| formula | system | functional | density of states N(E) averaged over approximately E$_{F}$ ± 0.4 eV [states/eV per atom] |
|---|---|---|---|
| hexagonal HfB$_{2}$ | Te substituting for B (Te$_{\mathrm{B}}$), 1 in 16 | DFT (r2SCAN) | 0.256 |